Simulation summary

seifertite (SiO2) [Pbcn] | GGA-PBE | crystallographic density Dx: 4.22 g/cm^3 | energy above the lowest-energy combination of other phases: 256 meV atom⁻¹ | cohesive energy per atom: 6.13 eV/atom [experiment: density = 4.3 g/cm³ (seifertite); SiO2 (phase not stated): cohesive energy = 6.43 eV per atom (heats of formation)]
CsMgTaO4 [I-4] | r²SCAN | crystallographic density Dx: 4.32 g/cm^3 | energy above the lowest-energy combination of other phases: 55 meV atom⁻¹ | cohesive energy per atom: 5.93 eV/atom
CaB2C2 [P4/mbm] | r²SCAN | crystallographic density Dx: 2.67 g/cm^3 | energy above the lowest-energy combination of other phases: 22 meV atom⁻¹ | DOS at EF: 0.108 per eV per atom
Y2MgAl3 [R-3m] | r²SCAN | crystallographic density Dx: 3.67 g/cm^3 | energy above the lowest-energy combination of other phases: 24 meV atom⁻¹ | cohesive energy per atom: 3.90 eV/atom | DOS at EF: 0.60 per eV per atom